Task: estimate the rev-vdW-DF2 result for RhCl(CO)2 adsorbed on Si-terminated MnP-type RhSi(011) (axes b < a < c) precovered with 7.6 CH3 per nm² (supercell area of 1.58 nm²) (remark: the surface itself rearranges; the layer rearranges into a higher form than its reference, and a lower one may exist; the search may have missed a lower arrangement of the layer).
Answer: shortest Rh–Si bond length between adsorbate and surface 2.36 Å, shortest Rh_ads–Rh_surf distance 2.74 Å, shortest C–Rh bond length between adsorbate and surface 2.04 Å, length of the longest Rh-C bond within the adsorbed species 2.05 Å, length of the longest C-O bond within the adsorbed species 1.18 Å and Rh–Cl bond distance in the adsorbate 2.39 Å